Computed values

r2SCAN+rVV10 gives BaTiO3 crystallized in a perovskite lattice ((111) film clamped to the lattice of SrRuO3, space group R3m) (remark: not checked against measurements) a strain energy relative to the stress-free cell of 75.6 meV per formula unit, a mean in-plane stress (positive if tensile) of -8.8 GPa and an imposed biaxial strain (positive if tensile) of -2.40 %.
r²SCAN predicts that an O atom (bonded to 2 In and 1 Ga; 3.11 Å from the defect) at interstitial H (charge -1; as a hydroxyl; nearest metals Ga at 2.5 Å, In at 2.7 Å, Ga at 2.8 Å, In at 3.1 Å and Ga at 3.3 Å) in amorphous In-Ga-O with In:Ga = 1:1 (remark: such values missed their lab check; a learned potential made the glass; it may ionize in a larger cell; metals trap two of the electrons, and in HSE06 such forms are almost never as stable as charge +1; includes a lasting rearrangement of the glass) has a quadrupole coupling C_Q of ¹⁷O of 5.16 MHz and a field-gradient asymmetry η of 0.31.
binary-encounter-Bethe (BEB) theory on Hartree-Fock orbitals with an ωB97M-V threshold predicts that gaseous Zn(iPr) (name: isopropylzinc) (remark: not checked against measurements) has an electron-impact ionization rate coefficient (Maxwellian electrons, kT = 2 eV) of 9.2e-16 m³/s, an electron-impact ionization rate coefficient (Maxwellian electrons, kT = 3 eV) of 4.6e-15 m³/s, an electron-impact ionization rate coefficient (Maxwellian electrons, kT = 5 eV) of 2.1e-14 m³/s and an electron-impact ionization rate coefficient (Maxwellian electrons, kT = 10 eV) of 9.1e-14 m³/s.
harmonic transition-state theory on r2SCAN+rVV10//rev-vdW-DF2 predicts that H2O* + F* → HF* + OH* on W(110) (remark: the same calculation in rev-vdW-DF2 missed its lab check on barriers) has a log10 of the backward rate constant in s⁻¹ (300 °C, per site at unit coverages) of 10.9.
optB88-vdW//rev-vdW-DF2 gives CH2CHC(O)CHCCHC on the (111) surface of nickel (remark: the same calculation in rev-vdW-DF2 missed its lab check) a formation energy (against CH4(g), H2O(g) and H2(g)) of 7.84 eV.
PBE0-D3(BJ)//ωB97X-D3(BJ) predicts that the gas-phase dissociative ionization e⁻ + Mo(EtCp)2H → Mo(EtCp)2 + H⁺ + 2 e⁻ (remark: not checked against measurements) has a thermochemical threshold energy at 0 K of 16.21 eV.
HSE predicts that H interstitial near the amorphous HfO2/amorphous InGaZnO4 interface (3.3 Å into the amorphous HfO2 from interface 2, bonded to 1 O at charge +1, bonded to 1 Hf + 1 In at charge -1, Fermi level at the VBM of amorphous InGaZnO4, against H2 molecules) (remark: one site in one model; its depth differs with its charge; not checked against measurements) has a formation energy (charge -1) of 4.25 eV.
HSE06 on r2SCAN geometries predicts that a Zn atom (bonded to 4 O; 2.47 Å from the defect) at interstitial H (charge +1; as a hydroxyl; nearest metals Ga at 2.4 Å, Zn at 2.5 Å, Zn at 2.6 Å, In at 2.9 Å and Zn at 2.9 Å) in a-InGaZnO4 (cooling rate 270 K/ps) (remark: such values missed their lab check; a learned potential made the glass; includes a lasting rearrangement of the glass) has a quadrupole coupling C_Q of ⁶⁷Zn of -17.5 MHz.
PBEsol ΔSCF on r2SCAN geometries gives a Si atom (bonded to 4 O at 1.63 to 1.64 Å; 5.4 Å into the amorphous SiO2 from the electrode's outer plane) in a stack of Ru(0001)/a-SiO2/Ru(0001) (+1.1 O/nm²) (remark: atoms' shifts narrowly missed their lab check; one small model of the interface; the oxide's binding energies are probably too high) a core-level Si 2p binding energy (from the Fermi level, calibrated to one measured line) of 103.60 eV.
rev-vdW-DF2//r2SCAN+rVV10 gives the reaction O-SiH(NMe2)2* + OH → O-Si(NMe2)2* + H2O (hydrogen abstraction by a radical; following O-H* + SiH(NMe2)3 → O-SiH(NMe2)2* + HNMe2; the grafted Si is bonded to one O of the surface) on α-cristobalite SiO2(101) slab with 4.9 single Si–OH groups per square nanometer of surface (1.63 nm² cell) (remark: not checked against measurements) a reaction energy (from the separated reactants to the separated products) of -1.34 eV, a reaction energy (from the separated reactants to the adsorbed products, before desorption) of -1.57 eV and a desorption energy of the gaseous product of 0.23 eV.
ωB97M-V//ωB97X-D3(BJ) predicts that the gas-phase dissociation NEtMe⁺ (rearranged) → CH3CH2NCH2⁺ + H (parent molecule: ethylmethylaminyl radical) (remark: not checked against measurements) has a dissociation energy at 0 K of 5.12 eV.
GGA-PBEsol predicts that polar orthorhombic (Pca21) HfO2 with Si on 6.25% of the cation sites ((111) film at -2% biaxial strain, one quasi-random Hf30Si2O64 cell, uniform polarization reversal through the tetragonal structure) (remark: not checked against measurements; the tetragonal structure is distorted) has a switching barrier of 12.8 meV per formula unit, an energy of the reversed state relative to the start, with the dopants left in place of -0.8 meV per formula unit and a spontaneous polarization (half the charge switched along c) of 41.0 μC/cm².
a collision-limit estimate on r2SCAN-D4//PBE0-D3(BJ) gives the gas-phase reaction InF3(OMe2) → InF3 + Me2O (remark: not checked against measurements) a log10 of an upper bound on the high-pressure rate constant in s⁻¹ (200 °C) of 4.7, a log10 of an upper bound on the high-pressure rate constant in s⁻¹ (300 °C) of 6.9 and a log10 of an upper bound on the high-pressure rate constant in s⁻¹ (400 °C) of 8.4.
TASK predicts that amorphous In-Ga-O (In:Ga = 3:1) (remark: a learned potential made the glass; not checked against measurements) has a mean electron effective mass of 0.259 m_e.
HSE06 (relaxed in HSE06) gives N_O in amorphous In-Zn oxide (In:Zn = 5:1) (at an O site originally bonded to In at 2.09 Å, In at 2.10 Å, In at 2.16 Å) (remark: a learned potential made the glass; not checked against measurements, and a related check on crystals missed; the RPA puts such levels lower in energy; one site in one model; may include the glass's own relaxation) a transition level below conduction band (+1/-1) of 0.21 eV.
transition-state theory on optB88-vdW//r2SCAN+rVV10 predicts that the reaction Ru(tmm)(CO)3 → Ru(tmm)(CO)2* + CO (Ru(tmm)(CO)3 = tricarbonyl(trimethylenemethane)ruthenium) at a full inhibitor layer of butylphosphonic acid (bound by BuPO3H2 + OH* → PC4H10O3* + H2O; 1.4 per nm²), less one molecule per cell, on amorphous WO3 with 4.1 OH per nm² (a model of tungsten's native oxide) (1.46 nm² cell, gas at 10 Pa) (remark: not checked against measurements; an unconfirmed saddle; one patch of a glass that a learned potential made; with estimated vibrations) has a log10 of the rate constant of the reaction from the adsorbed state in s⁻¹ (250 °C) of -1.2.
LC-ωPBE-D3(BJ)/SMD//B3LYP-D4 gives aqueous-phase Si–N bond cleavage by H2O, aided by H3PO4, in the SiO_xN_y model cluster Si(OSiH3)3-NHSiH3 (3 further explicit waters, etchant at 1 mol/L, associative path) (remark: this method missed its lab check) a Gibbs energy of the reactant complex relative to the separated reactants (25 °C) of 24.8 kJ/mol, a Gibbs energy of the first transition state relative to the separated reactants (Si-O forms, 25 °C) of 58.9 kJ/mol, a Gibbs energy of the first intermediate relative to the separated reactants (adduct, 25 °C) of 39.6 kJ/mol, a Gibbs energy of the second transition state relative to the separated reactants (H transfer, 25 °C) of 41.9 kJ/mol, a Gibbs energy of the second intermediate relative to the separated reactants (adduct, 25 °C) of 15.9 kJ/mol and a Gibbs energy of the third transition state relative to the separated reactants (Si-N breaks, 25 °C) of 29.6 kJ/mol.
r2SCAN+rVV10 gives EtNH2 adsorbed on bare Co(0001) (coverage 1.19 per nm², intact) a shortest bond from adsorbate N to surface Co of 2.09 Å and a largest change in C-N bond length on adsorption of 0.017 Å.
RPBE at r2SCAN's lattice gives a defect pair of nitrogen in an interstitial position and silicon substituting for hafnium in m-HfO2 (charge +3, C1 symmetry, local vibrational mode: the 3rd highest of 4) (remark: its lab check passed, but had no case like this; may lie within the host's longitudinal optical band) a harmonic wavenumber of 827 cm-1.
r2SCAN+rVV10 predicts that AlCl3-adsorbed slab of hydroxylated β-Ga2O3(010) with 5.8 terminal OH and 5.8 bridging OH per nm² (coverage 0.73 per nm², intact) (remark: at best metastable, as a reacted form is lower in r2SCAN+rVV10) has a net Bader charge on the adsorbate of 0.20 e and a vacuum level shift on adsorption of 1.03 eV.
GGA-PBEsol predicts that the band of the Ge-H stretch of GeH2 bonded to two Si (the higher in wavenumber of 2 such; one mode per cell) at the reacting site before the step Cl* + H* → HCl(g) (with one atom from each of two neighbouring top atoms that aren't dimerised (SiH-Cl and GeH-H); each site atom also has an outer H) on Si(001)-(2×1) surface terminated with hydrogen except at the reaction site (2.4 nm² cell) has a mean length of the stretching bonds of 1.537 Å.
HISS gives interstitial H near the interfaces of the HfO2/SiO2 stack on Si(110) (2.7 Å into the amorphous SiO2 from interface 4, the lower (110) face of Si against SiO2, bonded to 1 O at charge +1, bonded to 1 H at charge -1) (remark: one site in one model; a metastable level in HSE06; the defect moves or rebonds away from this site; the same calculation in HSE06 missed its lab check) a transition level above valence band of Si (0/-1) of 1.17 eV.
r2SCAN+rVV10 predicts that a zero-bias (short-circuit) capacitor with Ru(0001) contacts on both sides of a P21/c Hf0.5Zr0.5O2(001) layer (8 cation planes thick, ordered alloy, clamped to the polar phase's lattice, twofold axis a along the polar phase's long axis, hcp Ru strained to fit the film, abrupt single-domain model) (remark: not checked against measurements) has a lower principal strain of the electrode to fit the film (positive if tensile) of -5.9 % and a higher principal strain of the electrode to fit the film (positive if tensile) of 2.7 %.
r2SCAN-D4//ωB97X-D3(BJ) gives the dissociation of gaseous Ni(CO)4 into Ni(CO)3 and CO (remark: not checked against measurements) a bond dissociation energy at 0 K of 1.39 eV.
ωB97M-V//ωB97X-D3(BJ) predicts that the gas-phase dissociation AlCl3(PH3) → AlCl3 + PH3 (remark: not checked against measurements) has a bond dissociation energy at 0 K of 0.73 eV.
RPBE//r2SCAN+rVV10 gives the etch step *PtCl3 + *Cl → PtCl4(g) (the Pt is an adatom, and takes Cl from the terrace) on Pt(111) + 3.7 Cl nm⁻² (terrace) (1.07 nm² cell) (remark: not checked against measurements; its electronic state is in doubt; the open-shell product is less sure) a reaction energy (to the separated products) of 2.19 eV, a desorption energy of the gaseous product of 1.89 eV and a desorption energy of the gaseous product (from its lowest adsorbed form found) of 1.98 eV.
GGA-PBEsol predicts that a cluster of 3 molybdenum atoms on the ruthenium (0001) surface with a quarter monolayer of oxygen ordered (2×2) in hcp hollow sites (lowest form found, unreacted with the surface) (remark: the same calculation in r2SCAN+rVV10 missed its lab check; rests on an intact structure that is metastable against reacting with the surface) has a binding energy per atom against isolated adatoms (positive if bound) of 0.73 eV, an energy to detach one atom as an isolated adatom of 1.23 eV, an energy per atom relative to the bulk metal of 1.61 eV and a binding energy per atom against free atoms (positive if bound) of 5.51 eV.
r²SCAN gives interstitial O next to interstitial O in β-Si3N4 (space group P63/m) (charge -2, C1 symmetry, local vibrational mode: the only one found about its light atoms, an asymmetric N-N-Si stretch) (remark: the defect has a further local mode, which wasn't calculated; may lie within the host's longitudinal optical band) a harmonic wavenumber of 1161 cm-1, a harmonic wavenumber (¹⁵N in place of ¹⁴N at the defect's N) of 1141 cm-1 and a harmonic wavenumber (¹⁵N in place of ¹⁴N at an N 1.45 Å from the defect's N) of 1151 cm-1.
PBEsol + non-self-consistent spin-orbit coupling on rescaled r2SCAN geometries gives a freestanding 1.9-nm-thick (100)-oriented thin film of RuSi (space group Pm-3m) (13 atomic layers, both faces Si-terminated) a density of states at the Fermi level of 0.407 states/(eV atom).
r2SCAN+rVV10 gives a free-standing (0001) film of 8 cation layers cut from layered hexagonal (P63/mmc) AlN (indexed on a 3.3 × 3.3 × 4.1 Å cell, bare) (remark: not checked against measurements) an effective coordination number in cation layer 1 (counted from the surface, mean of both faces) of 3.9, an effective coordination number in cation layer 2 (counted from the surface, mean of both faces) of 4.6, an effective coordination number in cation layer 3 (counted from the surface, mean of both faces) of 4.7 and an effective coordination number in cation layer 4 (counted from the surface, mean of both faces) of 4.7.
PBEsol on rescaled r2SCAN geometries gives a freestanding 1.07-nm-thick (111)-oriented thin film of AlNi (space group Pm-3m) (13 atomic layers, both faces Al-terminated, with 7.1 H atoms/nm² adsorbed in an ordered layer on the top face, 300 K, current along [1-21]) (remark: not checked against measurements) a ballistic conductance per width (Fermi level shifted by -0.2 eV) of 9.30 G₀/nm, a ballistic conductance per width (Fermi level shifted by -0.1 eV) of 9.97 G₀/nm, a ballistic conductance per width (Fermi level shifted by +0.1 eV) of 9.78 G₀/nm and a ballistic conductance per width (Fermi level shifted by +0.2 eV) of 9.77 G₀/nm.
r2SCAN+rVV10//rev-vdW-DF2 gives the reaction (Cp)* → CHCHCHCHCH* on N/Ti-terminated TiN(100) (remark: the same calculation in rev-vdW-DF2 missed its lab check) an activation barrier from the adsorbed reactant of 2.42 eV.